Calculated properties

formula  space group  system  method  remark  result
PdPt3Se8  R-3, no. 148  biaxial ε∥ = +2.4%, (0001) plane  HSE  doubtful: the cells may differ in a second way, such as a distortion that only some of them made, so their differences needn't come from the stated change  volume 20.1 Å³ per atom
Ni4Au2CuAgPb8  C2/m, no. 12  under an applied pressure of 2 GPa  vdW-DF2  -  density of states within about 0.4 eV of the Fermi level 0.554 states/eV per atom
TaAu6Sb  P4/mmm, no. 123  lattice parameters set to TaPd6Sb values  r²SCAN  -  bulk modulus 314 GPa
SnSeO5  C2/c, no. 15  under an applied pressure of 3 GPa  r²SCAN  -  volume 13.7 Å³ per atom